According to GGA-PBEsol, the Au_Pt defect in L12 CoPt3 (1 out of 24) has an energy of substitution of 0.59 eV.

At the HSE level, a (001) slab of Sc2RhGeSi (C2/m, no. 12) (8.4-Å-thick slab) shows a calculated energy gap of 0.00 eV.